Simulation summary

| Compound | Theory | Remark | Result |
|---|---|---|---|
| monolayer gallium(II) sulfide stacked on monolayer SiH | HSE06 with r²SCAN's spin-orbit shift | - | calculated band gap of SiH 2.907 eV; calculated band gap of GaS 3.297 eV |
| barium titanate (100) (P4mm) deposited on silicon(100) (Fd-3m) | HSE06 | this method missed its lab check | valence band lineup (BaTiO3 measured from Si) -2.22 eV; conduction band lineup (BaTiO3 measured from Si) -0.08 eV |
| monolayer W0.25Mo0.75Se2 stacked on monolayer tin monosulfide | r²SCAN+rVV10 with HSE06 band edges | - | conduction band lineup (W0.25Mo0.75Se2 measured from SnS) -0.749 eV |
| In0.4375Ga0.5625As/InAs0.4375P0.5625 on InP(001) | HSE06 + SOC | - | conduction band lineup (InAs0.4375P0.5625 measured from In0.4375Ga0.5625As) 0.099 eV; valence band lineup (In0.4375Ga0.5625As measured from InAs0.4375P0.5625) 0.170 eV; calculated band gap of In0.4375Ga0.5625As 0.627 eV; calculated band gap of InAs0.4375P0.5625 0.896 eV |
| Fm-3m ZrC(100) on R3m InSe(0001) | r²SCAN+rVV10 | this method failed a lab check: work of separation | ideal work of separation (W_sep) 0.56 J m-2 |
| film of trivanadium silicide on silicon(110), with C segregated at the interface | r²SCAN with HSE06 band edges | this method failed its lab check | n-SBH 0.33 eV; p-SBH 0.79 eV |
| cadmium sulfide (10-10) (P6_3mc) covered by chromium germanium telluride (0001) (R-3) | r²SCAN+rVV10 | - | ideal work of separation (W_sep) 0.37 J m-2; shortest nearest-neighbor distance across the interface 3.13 angstrom; potential step due to the interface dipole -0.80 eV |
| TiAlN2(001) (P4/mmm) [rock salt (100)]/copper(I) iodide (10-10) (P6_3mc) Schottky contact | r²SCAN+rVV10 with HSE06 band edges | this method failed a lab check: a barrier's change between two metals on one substrate | n-SBH 1.08 eV; p-SBH 1.51 eV |